Computed values

Task: estimate the harmonic transition-state theory on optB88-vdW//rev-vdW-DF2 result for Al(CH3)Cl2* → Al(CH3)Cl* + Cl* on Cu(111) (remark: the same calculation in rev-vdW-DF2 missed its lab check on barriers).
Answer: log10 of the forward rate coefficient in s⁻¹ at 200 °C 9.8, log10 of the forward rate coefficient in s⁻¹ at 300 °C 10.4, log10 of the forward rate coefficient in s⁻¹ at 400 °C 10.8, log10 of the reverse rate coefficient in s⁻¹ per surface site at 300 °C, for unit coverages of the reacting species 12.1 and log10 of the reactive sticking coefficient at 300 °C 0.0

Task: estimate the r²SCAN+rVV10 result for a free-standing (001) film of 6 cation layers cut from polar orthorhombic (Pca21) Hf0.5Zr0.5O2 (polar axis c, Hf and Zr in alternate planes, with 4 H2O taken up on each face and 1 × (H⁺ taken off on the positive face and H⁺ added on the negative face) per 26 Å² cell) (remark: not checked against measurements).
Answer: mean Bader charge of the cations in cation layer 1 from the face the polarization points toward 2.67 e, mean Bader charge of the cations in cation layer 2 from the face the polarization points toward 2.67 e, mean Bader charge of the cations in cation layer 3 from the face the polarization points toward 2.67 e, mean Bader charge of the cations in cation layer 4 from the face the polarization points toward 2.67 e, mean Bader charge of the cations in cation layer 5 from the face the polarization points toward 2.67 e and mean Bader charge of the cations in cation layer 6 from the face the polarization points toward 2.68 e

Task: estimate the r²SCAN result for the H-vacancy pair (H_i–V_C) in 4H-SiC in P6_3mc, No. 186 (minimum-energy configuration at every charge state) (remark: not checked against measurements).
Answer: lowest principal value of the defect elastic dipole, q = +1, Fermi energy at the valence-band maximum (expansion positive) -5.8 eV, median eigenvalue of Pij for q = +1 and EF = Ev (positive = lattice expansion) -0.3 eV and elastic dipole tensor, max. principal value (q = +1, EF at VBM, > 0 for expansion) 13.0 eV

Task: estimate the PBEsol ΔSCF on r²SCAN+rVV10 geometries result for a C atom (bonded to 2 H, O and C) of intact adsorbed EtOH on unpassivated germanium (100) in the p(2×2) tilted-dimer structure (adsorbate coverage of 0.78 per nm²) (remark: less sure, as electrons probably drifted into a level that the hole pulls down).
Answer: C 1s core ionization energy (relative to the vacuum level of the surface with no adsorbate, calibrated using one experimental peak) 291.65 eV

Q: What does r²SCAN+rVV10 with HSE06 band edges give for In-site Ga (Ga_In) in InSb (each chemical potential set to the energy per atom of the pure element) (remark: an unsure finite-size correction; not checked against measurements)?
A: The formation energy (EF = Eg/2) is 0.10 eV and the energetically most favorable charge state, Fermi level halfway between VBM and CBM is 0.00 e.

Q: What does r²SCAN+rVV10 give for a substrate-free ZrO2 film 8 cation layers thick, cut parallel to the (001) plane of the non-polar Pbcn crystal (pristine surface, indexed using lattice parameters 5.0, 5.6 and 5.2 Å) (remark: not checked against measurements; the Pbcn crystal isn't quite a minimum; the film left that phase as it relaxed, and what it became depends on the search)?
A: The d_1,2 (cation layers numbered from the surface, mean of both surfaces) is 2.254 Å, the d_2,3 (cation layers numbered from the surface, mean of both surfaces) is 2.782 Å, the d_3,4 (cation layers numbered from the surface, mean of both surfaces) is 2.303 Å and the d_4,5 (cation layers numbered from the surface, mean of both surfaces) is 2.772 Å.

Q: What does r²SCAN give for a Ti vacancy in a stack of monoclinic ZrO2(010) between TiN(001) electrodes with 5.5 more O per nm² (4.3 Å deep in the electrode from interface 1, site with 6 N nearest neighbours, areal density 9.2×10¹³ cm⁻²) (remark: one site in one model; not checked against measurements)?
A: The formation energy at the electrode's Fermi level (against hcp Ti) is 3.36 eV.

Q: What does HSE06 on r²SCAN geometries give for an O atom (bonded to 1 In, 1 Ga and 2 Zn; 3.18 Å from the defect) at an O vacancy holding one H (charge +1; as H on metal; the missing O was bonded to 3 In and 1 Ga; nearest metals Ga at 1.8 Å, In at 2.2 Å, In at 2.3 Å, In at 2.3 Å and In at 3.4 Å) in a-InGaZnO (In:Ga:Zn = 5:1:3) (remark: such values missed their lab check; a learned potential made the glass)?
A: The nuclear quadrupole coupling constant C_Q of ¹⁷O is 3.28 MHz.

Task: estimate the ωB97M-V//ωB97X-D3(BJ) result for the vapor-phase elimination of atomic I from TaCl3I to give TaCl3 (remark: not checked against measurements; includes a large, rough spin-orbit shift; a ground state's spin is unsure; spin-contaminated).
Answer: bond cleavage energy at 0 K 2.74 eV

Task: estimate the rev-vdW-DF2 result for O3 adsorbed at the bare (100) facet of TiN (molecular adsorption, coverage 0.86 nm⁻²) (remark: at best metastable, as a reacted form is lower in r2SCAN+rVV10).
Answer: minimum O-Ti distance between adsorbate O and surface Ti 1.89 Å

Q: What does LDA give for perovskite CaTiO3 with 2 La for Ca and 2 Sc for Ti in 8 formula units (one quasi-random cell, stress-free) (remark: not checked against measurements; the perovskite cell's tilts and polarity may come from its cation order)?
A: The ΔE vs. 0.75 CaTiO3 (perovskite) + 0.25 LaScO3 (perovskite) is 69.7 meV per formula unit.

Q: What does LDA on r²SCAN geometries give for slip by 1/2[1-10] on the (111) plane in PbS in Fm-3m, No. 225 (remark: not checked against measurements; the crystal is soft or unstable, so it depends on the cell's height)?
A: The γus (normal and lateral relaxation) is 393 mJ/m².